With r²SCAN, we obtain for Ta at the Σ3 (112)[1-10] symmetric tilt grain boundary in bcc W (substituting for W 1.4 Å from the boundary plane, one solute atom per 0.74 nm²) (remark: this method missed its lab check) a segregation energy from a substitutional site in bulk W (negative if bound) of 0.11 eV.